Computed values

Q: What does AM05 give for rhombohedral ruthenium nickel fluoride RuNiF6 [#148]?
A: The average DOS within approximately ±0.2 eV of the Fermi level is 0.530 states/eV per atom, the spin polarization near the Fermi level is -99.38 % and the largest single-site spin moment (m_max) is 1.631 μB.